Simulation summary

PET-OMat-S+D3(BJ) (machine-learned potential) run on Zn₂Rb₂OSe₂ [C2/m], +2% uniaxial strain along [100] finished: strain-induced change in total energy = 2.377 meV/atom, uniaxial stress (tension positive) = 1.581 GPa
r2SCAN+D3(BJ)-ATM run on strontium stannate [Imma], +6.75% shear strain between [001] and [100] finished: strain-induced change in total energy = 10.40 meV/atom, σ_shear = 4.157 GPa
r2SCAN+rVV10 run on Cd₃Mg₂SeTe₄ [R3m], +1.6% biaxial strain in the (10-10) plane finished: strain-induced change in total energy = 3.145 meV/atom, average in-plane stress (tensile positive) = 0.960 GPa
PET-OMat-S (machine-learned potential) run on Li2S [Pnma], -0.5% biaxial strain in the (100) plane finished: strain-induced change in total energy = 0.216 meV/atom, average in-plane stress (tensile positive) = -0.468 GPa
BEEF-vdW run on GaSb₃Se₄Te₂ [R3m], +0.8% biaxial strain in the (0001) plane finished: strain-induced change in total energy = 0.846 meV/atom, average in-plane stress (tensile positive) = 0.586 GPa
PET-OMat-S (machine-learned potential) run on cubic potassium tantalate, +2.4% shear strain between [001] and [110] finished: strain-induced change in total energy = 2.320 meV/atom, σ_shear = 2.352 GPa
DFT-PBEsol run on rock-salt gallium nitride [Fm3̄m], -2% biaxial strain in the (111) plane finished: strain-induced change in total energy = 14.24 meV/atom, average in-plane stress (tensile positive) = -12.59 GPa
MACE-MPA-0 (machine-learned potential) run on L12 TiIr3 [Pm-3m], -2% biaxial strain in the (111) plane finished: strain-induced change in total energy = 26.16 meV/atom, average in-plane stress (tensile positive) = -15.10 GPa
r2SCAN+D3(BJ) run on γ-gallium selenide [R3m], -0.8% uniaxial strain along [11-20] finished: strain-induced change in total energy = 0.472 meV/atom, uniaxial stress (tension positive) = -0.779 GPa
r2SCAN+SOC run on WTa₄ [R3̄m], -3% uniaxial strain along [11-20] (remark: doubtful) finished: strain-induced change in total energy = 9.497 meV/atom
DFT-PBEsol run on AgNa₂Cl₃ [Immm], -2% biaxial strain in the (001) plane finished: strain-induced change in total energy = 2.768 meV/atom, average in-plane stress (tensile positive) = -1.056 GPa
MS0 run on Al₄GaInP₆ [P3m1], -3% biaxial strain in the (0001) plane, other dimensions held finished: strain-induced change in total energy = 27.07 meV/atom, average in-plane stress (tensile positive) = -7.250 GPa
MACE-MPA-0 (machine-learned potential) run on Zn₃Rh₆NbHf₂ [Immm], -1.5% uniaxial strain along [010] finished: strain-induced change in total energy = 0.428 meV/atom, uniaxial stress (tension positive) = -0.674 GPa
r2SCAN+D3(BJ) run on NaLiCdO2 [C2/m], +2.25% biaxial strain in the (001) plane, other dimensions held finished: strain-induced change in total energy = 7.160 meV/atom, average in-plane stress (tensile positive) = 3.891 GPa
DFT-PBEsol run on Ba3CaTe4 [Cmmm], -2% biaxial strain in the (001) plane finished: strain-induced change in total energy = 6.435 meV/atom, average in-plane stress (tensile positive) = -1.357 GPa
GFN1-xTB (tight binding) run on SnGe₃ [P3m1], -1% uniaxial strain along [11-20] finished: strain-induced change in total energy = 0.583 meV/atom, uniaxial stress (tension positive) = -0.674 GPa